SnLi$_2$Br$_6$ (#148) | r2SCAN+SOC | band gap E$_g$ including spin-orbit coupling (r2SCAN) 2.40 eV
Cs$_2$HgN$_2$O$_6$ (#12) | r2SCAN+SOC | band gap E$_g$ including spin-orbit coupling (r2SCAN) 3.42 eV
C11H12O5N2 (P1) | r2SCAN+SOC | band gap E$_g$ including spin-orbit coupling (r2SCAN) 2.78 eV
Ba$_2$P$_3$ (#14) | r2SCAN+SOC | band gap E$_g$ including spin-orbit coupling (r2SCAN) 1.11 eV